compound; symmetry; theory; result
K3Pu2O5F2; I4/mmm, #139; r2SCAN; DOS at EF with SOC 0.92 per eV per atom
AgRhGeS4; Imma, #74; r2SCAN; "stiffness coefficient c44 54.4 GPa; stiffness coefficient c55 51.2 GPa; stiffness coefficient c66 27.3 GPa"
Mn3Ru4Ga; Pmmm; r2SCAN; density of electronic states at εF 0.57 per eV per atom
Ni3Pt2 intermetallic; R-3m, #166; r2SCAN; "Ni 3d partial density of states at the Fermi level per eV per Ni atom 0.82; Pt 5d partial density of states at the Fermi level per eV per Pt atom 0.38"
Co5CuGe3; P63/mcm; r2SCAN; volume per atom 11.6 Å^3/atom
Mg5ZnGa4 intermetallic; P4/mmm, #123; r2SCAN; resistivity–mean free path product along the worst axis 8.38 ×10⁻¹⁶ Ω m²
HfVMn intermetallic; Imma, #74; r2SCAN; "shear modulus G 71.3 GPa; elastic modulus 177 GPa; lateral contraction ratio ν 0.24; volumetric mass density 9.84 g/cm3; bulk modulus −V(∂P/∂V) 114 GPa; A^U 0.20"
NaReO2F2; Cmcm, #63; r2SCAN; ΔHf -2.33 eV atom⁻¹
Tl4HgU3O12; Im-3m; r2SCAN; "ΔE_hull 14 meV atom⁻¹; cohesive energy per atom 5.25 eV atom⁻¹; volumetric mass density 9.78 g/cm3; formation energy per atom including spin-orbit coupling -2.282 eV atom⁻¹"
Y2Sc3Si4; P21/c; r2SCAN; volume per atom 20.4 Å^3/atom
GaSn2 intermetallic; C2/m, #12; r2SCAN; "Ga 4s partial density of states at the Fermi level per eV per Ga atom 0.13; Ga 4p partial density of states at the Fermi level per eV per Ga atom 0.29; Sn 5s partial density of states at the Fermi level per eV per Sn atom 0.088; Sn 5p partial density of states at the Fermi level per eV per Sn atom 0.41"
bismuth gallium aluminum oxide (BiGa2AlO6); C2/c, #15; r2SCAN; "Vzz(Bi) 27.4 ×10²¹ V/m²; EFG asymmetry (Bi) 0.47; Bi NQCC (absolute value) 279 MHz; max. NQR freq. (Bi) 45.7 MHz; Vzz(Ga) 9.52 ×10²¹ V/m²; EFG asymmetry (Ga) 0.41"